Simulation summary

Q: What does r²SCAN give for LaNiPdSbAs (P4/nmm)?
A: The cell volume per atom is 20 Å³ per atom.

Q: What does r2SCAN+rVV10 give for Tl2MgSnCl6 (P21/c)?
A: The cell volume per atom is 27 Å³ per atom.

Q: What does r2SCAN+U give for HfV2O6 (Cm)?
A: The cell volume per atom is 11 Å³ per atom.

Q: What does r²SCAN give for Ag2RhF8 (C2/m)?
A: The cell volume per atom is 14 Å³ per atom.

Task: estimate the r²SCAN result for Co2ZnC (R3m).
Answer: cell volume per atom 10 Å³ per atom

Task: estimate the r²SCAN result for VRuRhPt (Pmmm).
Answer: cell volume per atom 14 Å³ per atom

Task: estimate the r2SCAN+rVV10 result for CsAgHgS2 (Cmme).
Answer: cell volume per atom 28 Å³ per atom

Task: estimate the r²SCAN result for Mg5NiPd6 (Immm).
Answer: cell volume per atom 15 Å³ per atom

Q: What does r²SCAN give for NiRh2Pt (P4mm)?
A: The cell volume per atom is 13 Å³ per atom.

Task: estimate the r²SCAN result for YPd7Ge2 (I4/mmm).
Answer: cell volume per atom 17 Å³ per atom

Q: What does r²SCAN give for K3Sr2PaO6 (C2/m)?
A: The cell volume per atom is 18 Å³ per atom.

Task: estimate the r²SCAN result for Zr6CoRh2 (Amm2).
Answer: cell volume per atom 19 Å³ per atom

Q: What does r²SCAN give for Ag3RuBr2F6 (C2/m)?
A: The cell volume per atom is 18 Å³ per atom.

Task: estimate the r²SCAN result for CuInSn (C2/m).
Answer: cell volume per atom 21 Å³ per atom

Q: What does r²SCAN give for Pd8Pt2Bi (C2/m)?
A: The cell volume per atom is 16 Å³ per atom.

Task: estimate the r²SCAN result for RaEuSi4N7 (P63mc).
Answer: cell volume per atom 12 Å³ per atom

Task: estimate the r2SCAN+rVV10 result for Na2TeCl5 (Cmcm).
Answer: cell volume per atom 29 Å³ per atom

Task: estimate the r²SCAN result for Ti3TaC (C2/m).
Answer: cell volume per atom 15 Å³ per atom

Task: estimate the r2SCAN+rVV10 result for Rb3Ho2ErTe6 (C2/m).
Answer: cell volume per atom 36 Å³ per atom

Q: What does r²SCAN give for La2YScS6 (P21/c)?
A: The cell volume per atom is 24 Å³ per atom.

Q: What does r²SCAN give for Mo4Ir5Zn (P4/mmm)?
A: The cell volume per atom is 15 Å³ per atom.

Q: What does r²SCAN give for Ti6Co5Ga (Immm)?
A: The cell volume per atom is 14 Å³ per atom.

Q: What does r²SCAN give for Zr5Ga (P4/mmm)?
A: The cell volume per atom is 22 Å³ per atom.

Task: estimate the r2SCAN+rVV10 result for CsAcMgS3 (P21/m).
Answer: cell volume per atom 34 Å³ per atom